* Mn_Zn at the 180° (21-30) domain wall in wurtzite ZnO, IDB* with kinks 2.5 u.c. apart, migration step = shift of the existing kinks, q = 0, A_wall = 89 Å² per defect: HSE06 on r2SCAN+rVV10 geometries (remark: not checked against measurements) Eb to the domain wall (positive if attractive) 0.007 eV, absolute difference in defect energy between the two domains 0.001 eV
* Hf_Ti at the 90° head-to-tail (101) DW in tetragonal PbTiO3, 0 charge state, defect on the (0.5, 0.5, 0.5) site of the nonpolar parent phase's unit cell, one defect for every 89 Å² of wall: r2SCAN+rVV10 (remark: not checked against measurements) Eb to the domain wall (positive if attractive) 0.128 eV, absolute difference in defect energy between the two domains 0.000 eV
* Ba_Al at the 180° (11-20) domain wall in wurtzite AlN, armchair-oriented inversion boundary, net defect charge -1 e, 107 Å² of interface per defect: r2SCAN+rVV10 (remark: not checked against measurements; a deeper place may be missing; uncorrected for its images' field, which can attract the wall) Eb to the domain wall (positive if attractive) 0.078 eV
* Si impurity replacing Hf at the 180° DW on (010) in the polar o-phase (Pca2_1) of Hf0.5Zr0.5O2, with the tetragonal pattern reversed and the polar layers in register, which is locally Pbca, cations ordered in planes that alternate along c, at +1% biaxial strain across the polar axis, charge 0, defect at (0, 0, 0) of the non-polar parent's cell, one defect per 53 Å² of wall: PBEsol on r2SCAN+rVV10 geometries (remark: not checked against measurements) Eb to the domain wall (positive if attractive) -0.028 eV, absolute difference in defect energy between the two domains 0.000 eV